First-principles data

La at the Σ7 symmetric tilt grain boundary of bcc Mo with boundary plane (321) and tilt axis [-111] (one solute atom per 0.93 nm²) was studied in r²SCAN (remark: not checked against measurements), where its solute segregation energy at the as-cleaved fracture surface, no redistribution to more stable sites, relative to a substitutional site in bulk Mo (negative means attraction to the surface) equals -4.42 eV.